Calculated properties

Within r2SCAN, monoclinic LuMnFeO4 (#11) is found to have a largest atomic moment of 3.87 μB, a magnetisation of 0.00 T and a lead of parallel spins over the best other order of -217 meV per magnetic atom.
Within r2SCAN+U, monoclinic Li2NiO2F (#12) is found to have a largest atomic moment of 0.97 μB, a magnetisation of 0.00 T and a lead of parallel spins over the best other order of -6 meV per magnetic atom.
orthorhombic BaCo2O4 (#19) was studied in r2SCAN+U, where its largest atomic moment equals 2.72 μB, its magnetisation equals 0.00 T and its lead of parallel spins over the best other order equals -267 meV per magnetic atom.
MgMnSi2O6 (C2) was studied in r2SCAN+U, where its largest atomic moment equals 4.21 μB, its magnetisation equals 0.00 T and its lead of parallel spins over the best other order equals -20.6 meV per magnetic atom.